Calculated properties

[r2SCAN] Cs₃Y₂I₉ (P6₃/mmc): formation energy from the elements = -1.74 eV/atom
[HSEsol] Zn29SiTe24S6 (P1): formation energy from the elements = -0.58 eV/atom
[HSE06] Mg₃(PO₄)₂ (Cmce): formation energy from the elements = -2.67 eV/atom; vs experimental value: Mg3(PO4)2 (P21/c): formation enthalpy -3780.7 kJ/mol (298 K)
[HSE06] SrAgCuSiSe₄ (I4̄): formation energy from the elements = -0.88 eV/atom